Crystal, Symmetry, Case, Functional, Remark, Result
Hf2ZrSe6, P-31m, under 1.5 GPa, PBE+D3(BJ), -, mean atomic volume 23.3 Å³ per atom
L10 TiGa, -, -, DFT-PBEsol, -, "density 6.458 g/cm^3; average nearest-neighbor distance ⟨dNN⟩ 2.775 Å; lattice parameter a 2.777 Å; cell length c 3.921 Å; ⟨dNN⟩ (Ti site, 12-fold coordination) 2.775 Å"
Mg2AsCl, P3m1, "+2.4% equibiaxial strain in (0001), other strain components zero", PBE+D3(BJ), without LO-TO splitting, highest Γ-point phonon frequency 329 cm^-1
Au2InSb, P4/mmm, -, PET-OMat-S (machine-learned potential), doubtful: it relaxed to a cell whose proportions differ from the given one's by over 8%, modulus of rigidity (Hill average) 7.58 GPa; modulus of elasticity (Hill average) 21.96 GPa; single-crystal elastic constant C11 80.94 GPa; single-crystal elastic constant C12 58.69 GPa; single-crystal elastic constant C13 65.11 GPa; single-crystal elastic constant C33 97.37 GPa